Simulation summary

Formula	Case	Theory	Remark	Result
bare Cu(100)	Si atom (in H8NSi3; bonded to 3 H and N) of reacted trisilylamine (split into H8NSi3 (on Cu) and H (on Cu)), coverage 0.99 per nm²	PBEsol ΔSCF on r2SCAN+rVV10 geometries	not checked against measurements; other products may be lower	ΔBE(Si 2p3/2) vs. Si bonded to 3 H and N in SiH3(NSi2H6)(g) (adsorbate-free surface work function added) -1.45 eV
amorphous ternary oxide containing indium and gallium in a mole ratio of 2 to 1	O atom (neighbours Ga at 1.88 Å (which has 4 O), In at 2.27 Å (5 O), In at 2.28 Å (6 O), In at 2.30 Å (6 O)), defect-free, quenched sample 5, 1 eV broadening, energy scale calibrated to ZnO's measured peak	r2SCAN with a full core hole	such values missed their lab check; a learned potential made the glass	O K-edge absorption onset at a cross section of 0.25 Mb 532.19 eV; E_centroid (O K-edge XAS, 528–548 eV) 538.17 eV; X-ray absorption peak energy E_p (O K edge, 1st of 2 peaks) 533.9 eV; energy of the 2nd of 2 peaks in the O K-edge XANES 538.2 eV
(0001) surface of β-Si3N4 bearing 6.0 NH2 and 6.0 NH per square nanometer	band of the skeletal bend at C bonded to three C and Ru (2 modes per cell) at the reacting site after the step Ru(dmbd)(CO)3 → Ru(dmbd)(CO)2* + CO (dmbd = 2,3-dimethylbutadiene), 1.5 nm² cell	GGA-PBEsol	not checked against measurements; the product may have lower forms	IR intensity per cell with the field normal to the surface 0.7 km/mol
carbon interstitial (C_i) in the vicinity of the Al2O3–4H-SiC(0001) interface	5.4 Å into the 4H-SiC from interface 2, the C face, (000-1), of 4H-SiC against Al2O3, bonded to 1 C + 2 Si at charge +2, bonded to 4 Si at charge -2	r²SCAN	one site in one model; the same calculation in HSE06 missed its lab check	+1/0 trap level above the valence band edge of 4H-SiC 1.19 eV